Simulation summary

| formula | system | theory | remark | net Rh loading per cycle at T = 100 °C [atoms/nm²] | net Rh loading per cycle at T = 200 °C [atoms/nm²] | net Rh loading per cycle at T = 300 °C [atoms/nm²] | net Rh loading per cycle at T = 400 °C [atoms/nm²] |
|---|---|---|---|---|---|---|---|
| thermal ALD of Rh on Rh(100) from Rh(CH2CHCH2)3, then O3 | doses: 10 Pa for 2 s then 100 Pa for 10 s, with 5 s purges | a mean-field microkinetic model on optB88-vdW//rev-vdW-DF2 (worse than guessing on published processes) | this model missed its lab check; the precursor already loosens a ligand as it lands; the model has no sink for the precursor's carbon, so any that stays limits growth; saturation is unsure, as dense layers rebuild the surface; self-limited growth | 1.8 | 2.0 | 1.9 | 1.8 |